Compound & Symmetry & System & Theory & Result \\
\hline
orthorhombic Rh2B & Pnnm & (001) facet, 6.3 Å thick & DFT (r2SCAN) & mean distance to the nearest neighbour 2.043 Å; distance between the film's outermost nuclei 4.705 Å; shortest distance between two atoms 2.024 Å \\
Ti3Sn & - & (110) slab, approximately 10 Å thick, with Si on the outermost Sn sites & DFT (PBEsol) & mean distance to the nearest neighbour 2.615 Å; height between the outermost atoms 7.814 Å; distance from a replaced site to the nearest atom of the rest of the film 2.700 Å \\
tetragonal Ti2RuNiSb2 & I-42d & (110) facet, 6.3 Å thick & DFT (r2SCAN) & mean distance to the nearest neighbour 2.475 Å; distance between the film's outermost nuclei 4.781 Å; shortest distance between two atoms 2.370 Å \\
orthorhombic SrCaHgAs2 & Cmc21 & (010) facet, 17.0 Å thick & hybrid DFT (HSE06) & mean distance to the nearest neighbour 2.835 Å; distance between the film's outermost nuclei 14.91 Å; shortest distance between two atoms 2.630 Å \\
Rh5Al & - & (101) slab, around 11 Å thick, {331} surface in the parent cubic setting, substitutional Ir on the outermost Rh sites & DFT (PBEsol) & mean distance to the nearest neighbour 2.551 Å; height between the outermost atoms 9.595 Å; distance from a replaced site to the nearest atom of the rest of the film 2.473 Å \\
tetragonal TaIrZn2 & I-4m2 & (100) facet, 6.3 Å thick & DFT (r2SCAN) & mean distance to the nearest neighbour 2.597 Å; distance between the film's outermost nuclei 5.103 Å; shortest distance between two atoms 2.555 Å \\
tetragonal VMo4Ge3 & I4/mcm & (101) facet, 4.3 Å thick & DFT (r2SCAN) & mean distance to the nearest neighbour 2.514 Å; distance between the film's outermost nuclei 3.017 Å; shortest distance between two atoms 2.382 Å \\
MgIn2As2 & - & (10-10) slab, thickness ≈ 10 Å, indices referred to the ordered cell, Ga substituted for the outermost In & DFT (PBEsol) & mean distance to the nearest neighbour 2.643 Å; height between the outermost atoms 10.05 Å; distance from a replaced site to the nearest atom of the rest of the film 2.548 Å \\
tetragonal CsK2OsO4 & I-4m2 & (100) facet, 9.6 Å thick & DFT (r2SCAN) & mean distance to the nearest neighbour 2.181 Å; distance between the film's outermost nuclei 8.287 Å; shortest distance between two atoms 1.792 Å \\
monoclinic Sc3SiSe2 & C2/c & (010) facet, 5.7 Å thick & DFT (r2SCAN) & mean distance to the nearest neighbour 2.685 Å; distance between the film's outermost nuclei 4.049 Å; shortest distance between two atoms 2.615 Å \\
tetragonal Ti5GeSb2 & I4/mcm & (101) facet, 6.9 Å thick & DFT (r2SCAN) & mean distance to the nearest neighbour 2.666 Å; distance between the film's outermost nuclei 5.646 Å; shortest distance between two atoms 2.583 Å \\
trigonal BaLaPd2Ga2 & P-3m1 & (11-20) facet, 9.0 Å thick & DFT (PBEsol) & mean distance to the nearest neighbour 2.712 Å; distance between the film's outermost nuclei 6.953 Å; shortest distance between two atoms 2.490 Å \\
Ti3Ni3GeSi2 & - & (10-10) slab, thickness ≈ 10 Å, indices referred to the ordered cell, Sn substituted for the outermost Si & DFT (PBEsol) & mean distance to the nearest neighbour 2.422 Å; height between the outermost atoms 9.944 Å; distance from a replaced site to the nearest atom of the rest of the film 2.582 Å \\
monoclinic Ta2Pt4Ni3 & C2/m & (001) facet, 7.5 Å thick & DFT (r2SCAN) & mean distance to the nearest neighbour 2.578 Å; distance between the film's outermost nuclei 6.465 Å; shortest distance between two atoms 2.544 Å \\
Hf4AuGeN2 & P-6m2 & (11-20) surface, 4.8 Å film & DFT (r2SCAN) & mean distance to the nearest neighbour 2.284 Å; distance between the film's outermost nuclei 3.773 Å; shortest distance between two atoms 2.061 Å \\
CoWP2 & P63/mmc & (11-20) surface, 4.9 Å film & DFT (r2SCAN) & mean distance to the nearest neighbour 2.228 Å; distance between the film's outermost nuclei 3.537 Å; shortest distance between two atoms 2.111 Å \\
tetragonal SrAuP & I41md & (100) facet, 10.7 Å thick & DFT (r2SCAN) & mean distance to the nearest neighbour 2.653 Å; distance between the film's outermost nuclei 9.033 Å; shortest distance between two atoms 2.334 Å \\
orthorhombic Ga2STe2 & Imm2 & (100) facet, 10.3 Å thick & hybrid DFT (HSE06) & mean distance to the nearest neighbour 2.363 Å; distance between the film's outermost nuclei 9.434 Å; shortest distance between two atoms 2.208 Å \\
monoclinic Pb2O3 & P21/c & (001) facet, 10.8 Å thick & DFT (r2SCAN) & mean distance to the nearest neighbour 2.141 Å; distance between the film's outermost nuclei 9.689 Å; shortest distance between two atoms 2.046 Å \\
hexagonal BaPd2Ga & P63/mmc & (10-10) facet, 3.8 Å thick & DFT (r2SCAN) & mean distance to the nearest neighbour 2.637 Å; distance between the film's outermost nuclei 3.598 Å; shortest distance between two atoms 2.587 Å \\
trigonal Ca2In2S5 & P-3m1 & 2D slab, number of layers: 2 & HSE06+D3 & mean distance to the nearest neighbour 2.544 Å; height between the outermost atoms 29.32 Å; mean spacing of the layers 16.21 Å \\
CaZn2GaAl & I-4m2 & (100) surface, 4.1 Å film & DFT (r2SCAN) & mean distance to the nearest neighbour 2.601 Å; distance between the film's outermost nuclei 2.453 Å; shortest distance between two atoms 2.443 Å \\
Ag2ZrCl6 & R-3 & (10-11) surface, 10.9 Å film & DFT (PBEsol) & mean distance to the nearest neighbour 2.470 Å; distance between the film's outermost nuclei 9.539 Å; shortest distance between two atoms 2.412 Å \\
tetragonal TiNi8 & I4/mmm & (110) facet, 15.8 Å thick & DFT (r2SCAN) & mean distance to the nearest neighbour 2.442 Å; distance between the film's outermost nuclei 14.04 Å; shortest distance between two atoms 2.404 Å \\